Simulation summary

Compound; Symmetry; Method; Result
Na3Pb2NpSe6; C2/m, no. 12; r²SCAN+rVV10; E above hull 15 meV per atom
In7Ga2Sn2; C2/m, no. 12; r²SCAN; E above hull 92 meV per atom
LiPuAsO; P4/nmm, no. 129; r²SCAN; E above hull 7 meV per atom
K3Pa2NpN6; C2/m, no. 12; r²SCAN; E above hull 27 meV per atom
SmTl; Pm-3m; r²SCAN; "E above hull 0.0 meV per atom; E_form (SOC) -0.535 eV/atom"
LaCe3B24; P4/mmm; r²SCAN; "E above hull 0.0 meV per atom; N(EF) 0.15 per eV per atom; band-structure Sommerfeld coefficient γ_band 9.8 mJ/(mol K²)"
CoAuZn6; P-1, no. 2; r²SCAN; "E above hull 78 meV per atom; atomisation energy per atom 2.17 eV/atom; N(EF) 0.22 per eV per atom; band-structure Sommerfeld coefficient γ_band 4.16 mJ/(mol K²); mass density 9.48 g/cm^3; E_form (SOC) -0.052 eV/atom"
CaLa2Rh; P63/mmc, no. 194; r²SCAN; "E above hull 33 meV per atom; N(EF) 0.86 per eV per atom; band-structure Sommerfeld coefficient γ_band 8.08 mJ/(mol K²)"
Sm3Ir; Pnma, no. 62; r²SCAN; "E above hull 2 meV per atom; E_form (SOC) -0.558 eV/atom"
NaLi2NpI6; R3, no. 146; r²SCAN+rVV10; E above hull 34 meV per atom
SrRh2Zn2; I4/mmm, no. 139; r²SCAN; E above hull 86 meV per atom
Mn2N; Cmcm; r²SCAN; E above hull 61 meV per atom
Ti4Mn2In5; P2/m; r²SCAN; E above hull 45 meV per atom
Ca6Ge2N; P21/c, no. 14; r²SCAN; "E above hull 0.0 meV per atom; atomisation energy per atom 3.57 eV/atom; mass density 2.83 g/cm^3"